[DFT (r2SCAN)] zinc monoxide (ZnO) (P6_3mc), interstitial Na at the threading screw (c-type) dislocation, b = [0001], line direction [0001], lowest-energy core found, one defect every 10.4 Å along the line: distance from Na to its nearest atom (in the bulk, charge +1) = 2.15 Å, Löwdin charge of Na (in the bulk, charge +1) = 0.68 e
[DFT (r2SCAN)] zinc telluride (ZnTe) (F-43m), Na_i at the 30° Te-core Shockley partial, b = 1/6⟨112⟩, ξ ∥ ⟨110⟩, slip plane (111), lowest-energy core configuration found, one defect every 17.3 Å along the line: distance from Na to its nearest atom (in the bulk, charge +1) = 2.83 Å, Löwdin charge of Na (in the bulk, charge +1) = 0.57 e